Simulation summary

| formula | space group | case | functional | remark | energy above the most favorable adatom position on the terrace [eV] |
|---|---|---|---|---|---|
| Cu | Fm-3m | solute Zn on the (111) surface, unreconstructed, with the A step (close-packed, with a square microfacet), on the vicinal (557) surface with terraces 12.4 Å wide, one Zn per 7.6 Å of step, with Zn as an adatom on the terrace, in an fcc hollow | PBEsol | not checked against measurements; on a coarse k-mesh | 0.01 |